Simulation summary

At the r2SCAN with HSE06 band edges level, Ni_Ti in tetragonal perovskite barium titanate (optimal growth conditions for doping, Ni at -1 eV and Ti at -8.26 eV on a chemical-potential scale where the pure elements are 0) (remark: the perfect host is probably unstable at 0 K; not checked against measurements) shows a formation energy at the VBM for charge state 0 of 1.51 eV, a formation energy at the VBM for charge state -1 of 2.51 eV, a formation energy at the VBM for charge state -2 of 3.47 eV and a defect formation energy at mid-gap of 0.16 eV. According to r2SCAN+rVV10, H2 adsorbed on bare NiAl(110) (0.92 nm² cell) has a supercell dipole moment change due to adsorption, positive when the positive end points to the vacuum of 0.13 e Å, a Φ(with adsorbate) − Φ(without adsorbate) of -0.26 eV, a ΔE_ZPE of adsorption of 0.09 eV and a molar entropy of adsorption (harmonic) at 250 °C and 1 bar of -105 J/(mol K). At the PBE0-D3(BJ) level, the gas-phase reaction MoCl5(AsH3) → MoCl5 + AsH3 (remark: this method missed its lab check) shows a bond dissociation enthalpy (BDE) at 298 K of 48.6 kJ mol⁻¹ and a ΔrS(298 K, 1 bar) of 127 J/(mol K). According to transition-state theory on r2SCAN+rVV10, the reaction [C4H10O3P]* + Mo(PhEt)2 → [C4H10O3P]Mo(PhEt)* + PhEt (Mo(PhEt)2 = bis(ethylbenzene)molybdenum) at a full inhibitor layer of butylphosphonic acid (bound by BuPO3H2 + OH* → PC4H10O3* + H2O; 3.4 per nm²), less one molecule per cell, on a-SiO2 (4.1 OH/nm²) (1.45 nm² supercell, gas pressure 10 Pa) (remark: not checked against measurements; no saddle was found; one patch of a glass that a learned potential made; the products lie above the transition state; the slab has a lower form; with estimated vibrations) has a log10 γ (γ = reaction probability per collision) at 250 °C of -26.8. At the ωB97M-V//PBE0-D3(BJ) level, the gas-phase reaction Ir(EtCp)(chd) + H2 → IrH(chd) + EtCpH (chd: 1,3-cyclohexadiene) (remark: not checked against measurements) shows a heat of reaction at 298 K (ΔH, negative if exothermic) of 255.4 kJ mol⁻¹, a Gibbs energy change on reaction at 298 K and 1 bar of 231 kJ mol⁻¹, a Gibbs energy change on reaction at 500 K and 1 bar of 213 kJ mol⁻¹ and a Gibbs energy change on reaction at 700 K and 1 bar of 197 kJ mol⁻¹. According to PBEsol, t-phase HfO2 (P42/nmc) with 6.25% Er (cation-site basis) and 1.56% compensating O vacancies (O-site basis) (epitaxial constraint: polar phase (111), biaxial strain 0%, orientation of lowest energy for this phase, 1 SQS, Hf30Er2O63) (remark: not checked against measurements; the tetragonal cell is distorted, and is tetragonal only on average) has an orientationally averaged ε∞ of 5.10. At the r2SCAN+rVV10 level, tetragonal (P42/nmc) ZrO2 co-doped with La on 3.12% and Y on 3.12% of the cation sites, with compensating vacancies on 1.56% of the O sites (σ = 0, single SQS configuration, Zr30LaYO63) (remark: this method missed its lab check) shows a mean strain-clamped static permittivity, electronic plus ionic of 46.6, a smallest principal component of the clamped static dielectric tensor of 21.1, an ε2^S (static, ε1^S ≤ ε2^S ≤ ε3^S, principal values) of 53.3 and a greatest principal value of the static relative permittivity tensor at zero strain change of 65.3. According to r2SCAN on r2SCAN+rVV10 geometries, a Si atom (in Cl2Si; bonded to 2 Cl, and to 3 Rh of the surface) of reacted SiH2Cl2 (split into Cl2Si (on Rh) and 2 × H (on Rh)) on clean Rh(111) surface (surface coverage 1.01 nm⁻²) (remark: other products may be lower) has a ground-state q_Bader(Si) of 2.01 e, a q_Bader(Si) with the core hole (hole charge included) of 1.00 e and a number of electrons gained by the adsorbate on core-hole formation from Bader analysis, which overestimates the charge transfer of 1.59. According to HSE06 on r2SCAN geometries, an O atom (bonded to 4 Zn; 2.61 Å from the defect) at an O vacancy holding one H (charge -1; as H on metal; the missing O was bonded to 2 In and 1 Ga; nearest metals Zn at 1.7 Å, In at 2.0 Å, In at 2.5 Å, Zn at 3.0 Å and Ga at 3.5 Å) in amorphous InGaZnO4 (cooled at 270 K/ps) (remark: such values missed their lab check; a learned potential made the glass; it may ionize in a larger cell; metals trap two of the electrons, and in HSE06 such forms are almost never as stable as charge +1) has a nuclear quadrupole coupling constant C_Q of ¹⁷O of -2.71 MHz. According to HSE06, F_O in cubic yttrium oxide (charge 0, spin 1/2, about C1 symmetry, nucleus: Y with 6 O at 2.28 to 2.34 Å, 3.71 Å from the atom with the most spin) (remark: this charge is never the stable one) has a Voronoi spin population of the atom of 0.115 electrons, a s contribution to the site's PAW-sphere spin magnetisation of 0.006 electrons, a PAW-sphere p spin population of the atom of 0.012 electrons, an atomic d spin population ρd (PAW sphere) of 0.060 electrons and a f-orbital spin population in the atom's PAW sphere of 0.002 electrons. At the CCSD(T)//ωB97X-D3(BJ) level, InCl(NSi2H6)⁻ formation by electron attachment to gas-phase InCl2(NSi2H6) with loss of a neutral chlorine atom (remark: not checked against measurements) shows a 0 K thermochemical threshold energy of 0.49 eV. According to HSE06 at r2SCAN's lattice, N_i in monoclinic hafnium oxide [No. 14] (charge +3, C1 symmetry, local vibrational mode: the 3rd highest of 3) (remark: its lab check passed, but had no case like this) has a harmonic wavenumber of 914 1/cm. According to PBE0-D3(BJ)//ωB97X-D3(BJ), the gas-phase oxidative addition Rh(C2H4)Cp + NH3 → RhH(C2H4)(NH2)Cp (remark: the same calculation in ωB97M-V missed its lab check on transition metals' reaction enthalpies) has a heat of reaction ΔH at 298 K of -7.3 kJ mol⁻¹. According to ωB97M-V//r2SCAN+rVV10, the reaction Ge-H* + Hf(NMe2)4 → Ge-NMe2* + HfH(NMe2)3 (ligand's swap with surface hydrogen) on H-covered Ge(100)-(2×1) at 1 ML (one H per dimer atom) (lateral cell area of 1.28 nm²) (remark: not checked against measurements; a lower path may exist) has an activation barrier relative to the adsorbed state of 0.91 eV, a ΔE‡ measured from the infinitely separated reactants of 0.12 eV, a reverse barrier height with respect to the products in their adsorbed state of 0.23 eV and an Ea,overall incl. desorption (largest energy increase from any state to a later one) of 1.64 eV. According to PBEsol on rescaled r2SCAN geometries, a free-standing 1.06 nm thick (110) film of IrAl [Pm-3m] (5 atomic layers, with 7.9 N atoms/nm² adsorbed in an ordered layer on the top face, 300 K, current along [001]) (remark: not checked against measurements) has a ballistic conductance normalised to width of 9.29 G₀/nm, a Sharvin conductance per unit area of 0.681 ×10¹⁵ S/m², a ratio of ballistic conductance per cross-sectional area to that of the bulk of 1.99, a CRTA conductivity divided by the bulk value at identical τ of 1.90 and a ballistic conductance relative to the clean film along the same crystal direction of 0.849. According to r2SCAN on HSE06 geometries, C_N–Ge_Si in beta-silicon nitride (charge 0, spin 1/2, on the N site with 3 Si at a mean 1.73 Å, about Cs symmetry, nucleus: N with 3 Si at 1.74 to 1.75 Å, 2.84 Å from the atom with the most spin, mean of 2 alike) has a quadrupolar coupling constant CQ for nitrogen-14 of -1.89 MHz and a Voronoi spin population of the atom of 0.066 electrons. According to rev-vdW-DF2, O_B–V_N complex in free-standing monolayer h-BN (remark: the same atoms are lower as another defect; such values missed their lab check) has a (0/+1) CTL above the VBM of -0.36 eV, a charge-state transition energy E(+1/0) on the absolute vacuum scale of -6.33 eV, a (-1/0) CTL above the VBM of 4.03 eV and a charge-state transition energy E(0/-1) on the absolute vacuum scale of -1.94 eV. According to r2SCAN, an In atom (neighbours O at 2.07, 2.17, 2.18, 2.23, 2.26 and 2.35 Å; nearest metal Zn at 3.17 Å; 2.71 Å from the defect) at interstitial H (charge +1; as a hydroxyl; nearest metals In at 2.6 Å, In at 2.6 Å, In at 2.7 Å, Ga at 2.8 Å and In at 3.0 Å) in a-InGaZnO (In:Ga:Zn = 4:2:3) (remark: such values missed their lab check, which had only other elements; a learned potential made the glass; the sign means little, as η is near 1) has an indium-115 quadrupolar coupling C_Q of 194 MHz and an asymmetry parameter of the nuclear quadrupole interaction of 0.93. According to HSE06, V_O in Pt(111)/a-SiO2/Pt(111) (interface #1, 5.8 Å from the electrode's outermost atomic layer, in amorphous SiO2, CN = 2 (Si), 9.9×10¹³/cm²) (remark: one site in one model; run without spin) has a defect charge state in electronic equilibrium with the electrode of 0.00 e, a change in the electrode's Bader electron count caused by the defect of 0.00 and a shortest cross-vacancy Si-Si distance of 2.46 Å. At the transition-state theory on PBEsol with r2SCAN+rVV10's prefactor level, an isolated Cu atom adsorbed on W(110) covered by two pseudomorphic Nb overlayers (remark: not checked against measurements; the added element's arrangement is assumed) shows a rate constant k_hop(25 °C) per path, easiest direction of 2.8e+07 s⁻¹, a rate constant k_hop(100 °C) per path, easiest direction of 2.4e+08 s⁻¹, a rate constant k_hop(250 °C) per path, easiest direction of 2.7e+09 s⁻¹ and a rate constant k_hop(400 °C) per path, easiest direction of 1.1e+10 s⁻¹. According to B3LYP-D4/C-PCM, the H2O2-induced oxidation in water of the In–P linkage in an InCl2(H2O)–PH2 cluster representing InP (reactants plus 3 explicit H2O, etchant conc. 1 M, multistep oxidative route) (remark: this method missed its lab check; the metal has fewer neighbors than in many solids, so may react far more easily than its film; the metal may hold too few waters; ωB97M-V's barriers on metals are below measured ones) has a free energy rise between the two structures that determine the ωB97M-V barrier (25 °C) of 93.0 kJ mol⁻¹. According to optB88-vdW//rev-vdW-DF2, the reaction SiBr3* → SiBr2* + Br* on Si-terminated TaSi2(10-12) (remark: the same calculation in rev-vdW-DF2 missed its lab check) has an activation energy from the adsorbed reactant of 0.16 eV. At the HSE06 (relaxed in HSE06) level, an interstitial O2 molecule in a-InGaO with In:Ga = 3:1 (void-adjacent site, q = 0 geometry: triplet O2, d(O–In) = 2.64 Å, no metal bond on the second O, EF = E_CBM, referenced to gas-phase O2) (remark: a learned potential made the glass; not checked against measurements, and a related check on crystals missed; without dispersion; one site in one model) shows an energy required to form the defect in charge state 0 of 1.71 eV, an energy required to form the defect in charge state -1 of 1.15 eV and an energy required to form the defect in charge state -2 of 0.96 eV. According to HSE06, interstitial Li in CuAu-ordered GaAlAs2 [P-4m2] (an ordered alloy) (remark: a lower state may be missing; this method missed its lab check) has a highest stable defect charge state of 1 e and a lowest stable net charge of 0.00 e.